nickel dioxide, two-dimensional crystal | r²SCAN+rVV10 | calculated largest Eg near the Fermi energy: 1.853 eV | calculated E_LUMO − E_HOMO: 1.853 eV
Na3InP2O8 (C2/m), Ge substituting for P, 1 in 8 | PBEsol | calculated largest Eg near the Fermi energy: 3.203 eV | calculated E_LUMO − E_HOMO: 0.081 eV
triclinic ordered Mg₀.₄Cd₀.₄Hg₀.₂S (P1), point defect Cu_Mg (site 2 of 2), 1 of 6 replaced | r²SCAN+D3(BJ) | calculated largest Eg near the Fermi energy: 1.264 eV | calculated E_LUMO − E_HOMO: 0.000 eV
pyrite-type GeN₂, point defect Sn_Ge, 1 of 8 replaced | PBEsol | calculated largest Eg near the Fermi energy: 2.056 eV | calculated E_LUMO − E_HOMO: 2.056 eV